At the r2SCAN meta-GGA level, interstitial Mg in Ti2CN (I41/amd) (an ordered alloy) shows a Mg Bader charge of 1.58 e, a Mg site moment, m(Mg) of 0 μ_B, a defect relaxation volume of 19.7 Å^3, a minimum Mg-N distance of 1.90 Å, a minimum Mg-C distance of 1.99 Å and a minimum Mg-Ti distance of 2.20 Å.
According to r2SCAN meta-GGA, interstitially incorporated Mg in amorphous Ta$_{39}$Al$_{14}$N$_{47}$ (relaxed from the largest voids, mean over sites) (remark: a learned potential made the glass) has a Bader charge of Mg at its equilibrium site of 1.69 e, an atoms-in-molecules (AIM) volume of Mg at its stable site of 5.0 Å^3, a magnetic moment of Mg at rest of 0 μ_B and a nearest-neighbour distance from Mg at its equilibrium position of 2.05 Å.
At the r2SCAN meta-GGA level, Mg on In's site next to a vacancy of P in zinc-blende InP (F-43m) (charge 0, atom: Mg with 3 P at 2.45 to 2.46 Å, part of the defect) (remark: the vacancy's electrons may be shared out unevenly) shows a ground-state Bader charge of Mg of 1.51 e.
According to r2SCAN meta-GGA, the (Mg$_\text{Si}$ + Hf$_\text{Si}$) complex in β-Si$_3$N$_4$ (charge -2, atom: Mg with 4 N at 1.92 to 1.98 Å, part of the defect) has a ground-state Bader charge of Mg of 1.60 e.
According to r2SCAN on r2SCAN+rVV10 geometries, a surface Mg atom (bonded to 5 O, and to Cl of the adsorbate; 0.1 Å above the adsorbate-free surface's top heavy atom; one of 4 alike) beside intact adsorbed TaCl5 on bare (100) face of MgO (coverage 0.71 per nm²) (remark: a bond of the surface opens) has a ground-state Bader charge of Mg of 1.68 e and a Mg Bader charge (core-hole state, incl. hole charge) of 2.26 e.
According to r2SCAN meta-GGA, the (Mg$_\text{Zr}$ + Hf$_\text{Zr}$) complex in baddeleyite (ZrO$_2$) (charge -2, atom: Mg with 7 O at 2.02 to 2.52 Å, part of the defect) has a ground-state Bader charge of Mg of 1.71 e.
At the r2SCAN meta-GGA level, the (Mg$_\text{Ga}$ + Ga$_\text{As}$) complex in GaAs (charge +3, atom: Mg with 3 As at 2.74 Å and 6 Ga at 2.77 to 3.26 Å, part of the defect) shows a ground-state Bader charge of Mg of 1.34 e.